Task: estimate the DFT (PBEsol) result for AlB2-type U2Ti.
Answer: lowest optical phonon at the zone centre (negative if imaginary) 124.3 cm⁻¹

Q: What does HSE06 hybrid DFT give for Ta2CrRu (P4/mmm)?
A: The lowest optical phonon at the zone centre (negative if imaginary) is 103.2 cm⁻¹.

Task: estimate the PET-OMat-S (machine-learned potential) result for PtCuAl3 (Imm2).
Answer: lowest optical phonon at the zone centre (negative if imaginary) 86.29 cm⁻¹

Task: estimate the SevenNet-l3i5 (machine-learned potential) result for Ni5Si (C2/m).
Answer: lowest optical phonon at the zone centre (negative if imaginary) 116.2 cm⁻¹

Task: estimate the DFT-LDA result for TePCl (P3m1).
Answer: lowest optical phonon at the zone centre (negative if imaginary) 112.9 cm⁻¹

Task: estimate the DFT (PBEsol) result for Cr2PtPdNi2 (P4/mmm) (remark: not the ground state; doubtful).
Answer: lowest optical phonon at the zone centre (negative if imaginary) 82.98 cm⁻¹

Task: estimate the PET-OMAD-S (machine-learned potential) result for IrRh6In (P4/mmm).
Answer: lowest optical phonon at the zone centre (negative if imaginary) 105.0 cm⁻¹

Q: What does HSE06 hybrid DFT give for YCoIn (C2/m) (remark: doubtful: it relaxed to a cell whose proportions differ from the given one's by over 8%)?
A: The lowest optical phonon at the zone centre (negative if imaginary) is -227.9 cm⁻¹.